DFT results

Q: What does AMSET without the carriers' screening of phonons (r2SCAN's bands fitted to HSE06's, with spin-orbit coupling) give for Sc3GaO6 in #148?
A: The fraction of electron scattering due to polar phonons in the pure crystal at 900 K is 96 %, the n-type power factor anisotropy at 900 K (AMSET, best-axis peak over worst-axis value at the same doping) is 1.2, the maximum n-type power factor along the best axis at 900 K (AMSET) is 3.1 μW/(cm K²), the AMSET n-type conductivity at 900 K for n = 10¹⁹ cm⁻³ is 1 S/cm and the electron drift mobility μ computed using AMSET at a carrier density of 10¹⁹ cm⁻³ and 900 K is 1 cm² V⁻¹ s⁻¹.

Q: What does AMSET without the carriers' screening of phonons (r2SCAN's bands fitted to HSE06's, with spin-orbit coupling) give for RbZn(SO4)Cl in #14?
A: The fraction of electron scattering due to polar phonons in the pure crystal at 900 K is 99 %, the n-type power factor anisotropy at 900 K (AMSET, best-axis peak over worst-axis value at the same doping) is 1.3, the maximum n-type power factor along the best axis at 900 K (AMSET) is 1.6 μW/(cm K²), the AMSET n-type conductivity at 900 K for n = 10¹⁹ cm⁻³ is 5 S/cm and the electron drift mobility μ computed using AMSET at a carrier density of 10¹⁹ cm⁻³ and 900 K is 3 cm² V⁻¹ s⁻¹.

Q: What does r2SCAN give for PbSb2Te4 in #166 (temperature: 900, carriers: electrons, doping: 19)?
A: The fraction of electron scattering due to polar phonons in the pure crystal at 900 K is 85 %, the 1/τ_POP (electrons, pure crystal, 900 K) is 101.9 per ps, the AMSET n-type conductivity at 900 K for n = 10¹⁹ cm⁻³ is 247 S/cm, the deformation potential constant E1 for electrons is 3.6 eV and the ε_inf specified in the AMSET settings is 31.4.

Q: What does AMSET without the carriers' screening of phonons (r2SCAN's bands fitted to HSE06's, with spin-orbit coupling) give for Cs2GeSe3 in #12?
A: The fraction of electron scattering due to polar phonons in the pure crystal at 900 K is 99 %, the n-type power factor anisotropy at 900 K (AMSET, best-axis peak over worst-axis value at the same doping) is 4.6, the maximum n-type power factor along the best axis at 900 K (AMSET) is 0.7 μW/(cm K²), the AMSET n-type conductivity at 900 K for n = 10¹⁹ cm⁻³ is 0.00 S/cm and the electron drift mobility μ computed using AMSET at a carrier density of 10¹⁹ cm⁻³ and 900 K is 0.0 cm² V⁻¹ s⁻¹.

Task: estimate the AMSET without the carriers' screening of phonons (r2SCAN's bands fitted to HSE06's, with spin-orbit coupling) result for AlThSbO6 in #149.
Answer: fraction of electron scattering due to polar phonons in the pure crystal at 900 K 98 %, n-type power factor anisotropy at 900 K (AMSET, best-axis peak over worst-axis value at the same doping) 1.8, maximum n-type power factor along the best axis at 900 K (AMSET) 2.0 μW/(cm K²), AMSET n-type conductivity at 900 K for n = 10¹⁹ cm⁻³ 6 S/cm and electron drift mobility μ computed using AMSET at a carrier density of 10¹⁹ cm⁻³ and 900 K 4 cm² V⁻¹ s⁻¹

Q: What does AMSET without the carriers' screening of phonons (r2SCAN's bands fitted to HSE06's, with spin-orbit coupling) give for AgBi2Se3Cl in #11?
A: The fraction of electron scattering due to polar phonons in the pure crystal at 900 K is 95 %, the n-type power factor anisotropy at 900 K (AMSET, best-axis peak over worst-axis value at the same doping) is 6.4, the maximum n-type power factor along the best axis at 900 K (AMSET) is 12.1 μW/(cm K²), the AMSET n-type conductivity at 900 K for n = 10¹⁹ cm⁻³ is 12 S/cm and the electron drift mobility μ computed using AMSET at a carrier density of 10¹⁹ cm⁻³ and 900 K is 7 cm² V⁻¹ s⁻¹.

Task: estimate the AMSET without the carriers' screening of phonons (r2SCAN's bands fitted to HSE06's, with spin-orbit coupling) result for chalcopyrite copper aluminum sulfide.
Answer: fraction of electron scattering due to polar phonons in the pure crystal at 900 K 94 %, n-type power factor anisotropy at 900 K (AMSET, best-axis peak over worst-axis value at the same doping) 1.1, maximum n-type power factor along the best axis at 900 K (AMSET) 29.6 μW/(cm K²), AMSET n-type conductivity at 900 K for n = 10¹⁹ cm⁻³ 46 S/cm and electron drift mobility μ computed using AMSET at a carrier density of 10¹⁹ cm⁻³ and 900 K 28 cm² V⁻¹ s⁻¹

Q: What does AMSET without the carriers' screening of phonons (r2SCAN's bands fitted to HSE06's, with spin-orbit coupling) give for Al2BiP in #122?
A: The fraction of electron scattering due to polar phonons in the pure crystal at 900 K is 87 %, the n-type power factor anisotropy at 900 K (AMSET, best-axis peak over worst-axis value at the same doping) is 2.8, the maximum n-type power factor along the best axis at 900 K (AMSET) is 51.0 μW/(cm K²), the AMSET n-type conductivity at 900 K for n = 10¹⁹ cm⁻³ is 96 S/cm and the electron drift mobility μ computed using AMSET at a carrier density of 10¹⁹ cm⁻³ and 900 K is 60 cm² V⁻¹ s⁻¹.

Task: estimate the AMSET without the carriers' screening of phonons (r2SCAN's bands fitted to HSE06's, with spin-orbit coupling) result for CdZn4Se5 in I-4m2.
Answer: fraction of electron scattering due to polar phonons in the pure crystal at 900 K 96 %, n-type power factor anisotropy at 900 K (AMSET, best-axis peak over worst-axis value at the same doping) 1.0, maximum n-type power factor along the best axis at 900 K (AMSET) 5.0 μW/(cm K²), AMSET n-type conductivity at 900 K for n = 10¹⁹ cm⁻³ 118 S/cm and electron drift mobility μ computed using AMSET at a carrier density of 10¹⁹ cm⁻³ and 900 K 74 cm² V⁻¹ s⁻¹

Q: What does AMSET without the carriers' screening of phonons (r2SCAN's bands fitted to HSE06's, with spin-orbit coupling) give for MgSb2O4 in #135?
A: The fraction of electron scattering due to polar phonons in the pure crystal at 900 K is 94 %, the n-type power factor anisotropy at 900 K (AMSET, best-axis peak over worst-axis value at the same doping) is 10.9, the maximum n-type power factor along the best axis at 900 K (AMSET) is 9.8 μW/(cm K²), the AMSET n-type conductivity at 900 K for n = 10¹⁹ cm⁻³ is 3 S/cm and the electron drift mobility μ computed using AMSET at a carrier density of 10¹⁹ cm⁻³ and 900 K is 2 cm² V⁻¹ s⁻¹.

Q: What does AMSET without the carriers' screening of phonons (r2SCAN's bands fitted to HSE06's, with spin-orbit coupling) give for wakefieldite (yttrium orthovanadate)?
A: The fraction of electron scattering due to polar phonons in the pure crystal at 900 K is 100 %, the n-type power factor anisotropy at 900 K (AMSET, best-axis peak over worst-axis value at the same doping) is 1.3, the maximum n-type power factor along the best axis at 900 K (AMSET) is 2.9 μW/(cm K²), the AMSET n-type conductivity at 900 K for n = 10¹⁹ cm⁻³ is 3 S/cm and the electron drift mobility μ computed using AMSET at a carrier density of 10¹⁹ cm⁻³ and 900 K is 2 cm² V⁻¹ s⁻¹.

Task: estimate the AMSET without the carriers' screening of phonons (r2SCAN's bands fitted to HSE06's, with spin-orbit coupling) result for AgBe2GaTe4 in #121.
Answer: fraction of electron scattering due to polar phonons in the pure crystal at 900 K 97 %, n-type power factor anisotropy at 900 K (AMSET, best-axis peak over worst-axis value at the same doping) 1.2, maximum n-type power factor along the best axis at 900 K (AMSET) 10.9 μW/(cm K²), AMSET n-type conductivity at 900 K for n = 10¹⁹ cm⁻³ 71 S/cm and electron drift mobility μ computed using AMSET at a carrier density of 10¹⁹ cm⁻³ and 900 K 44 cm² V⁻¹ s⁻¹

Task: estimate the r2SCAN result for In7AlAs8 in F-43m (temperature: 900, carriers: electrons, doping: 19).
Answer: fraction of electron scattering due to polar phonons in the pure crystal at 900 K 92 %, 1/τ_POP (electrons, pure crystal, 900 K) 23.3 per ps, deformation potential constant E1 for electrons 6.6 eV and ε_inf specified in the AMSET settings 12.0

Task: estimate the AMSET without the carriers' screening of phonons (r2SCAN's bands fitted to HSE06's, with spin-orbit coupling) result for columbite-type MgV2O6 in Pbcn.
Answer: fraction of electron scattering due to polar phonons in the pure crystal at 900 K 98 %, n-type power factor anisotropy at 900 K (AMSET, best-axis peak over worst-axis value at the same doping) 4.9, maximum n-type power factor along the best axis at 900 K (AMSET) 2.1 μW/(cm K²), AMSET n-type conductivity at 900 K for n = 10¹⁹ cm⁻³ 0.00 S/cm and electron drift mobility μ computed using AMSET at a carrier density of 10¹⁹ cm⁻³ and 900 K 0.0 cm² V⁻¹ s⁻¹

Task: estimate the AMSET without the carriers' screening of phonons (r2SCAN's bands fitted to HSE06's, with spin-orbit coupling) result for Ba3Hf2O7 in #139.
Answer: fraction of electron scattering due to polar phonons in the pure crystal at 900 K 99 %, n-type power factor anisotropy at 900 K (AMSET, best-axis peak over worst-axis value at the same doping) 5.8, maximum n-type power factor along the best axis at 900 K (AMSET) 8.7 μW/(cm K²), AMSET n-type conductivity at 900 K for n = 10¹⁹ cm⁻³ 4 S/cm and electron drift mobility μ computed using AMSET at a carrier density of 10¹⁹ cm⁻³ and 900 K 3 cm² V⁻¹ s⁻¹

Task: estimate the AMSET without the carriers' screening of phonons (r2SCAN's bands fitted to HSE06's, with spin-orbit coupling) result for ScInO3 in #185.
Answer: fraction of electron scattering due to polar phonons in the pure crystal at 900 K 99 %, n-type power factor anisotropy at 900 K (AMSET, best-axis peak over worst-axis value at the same doping) 1.1, maximum n-type power factor along the best axis at 900 K (AMSET) 2.4 μW/(cm K²), AMSET n-type conductivity at 900 K for n = 10¹⁹ cm⁻³ 12 S/cm and electron drift mobility μ computed using AMSET at a carrier density of 10¹⁹ cm⁻³ and 900 K 8 cm² V⁻¹ s⁻¹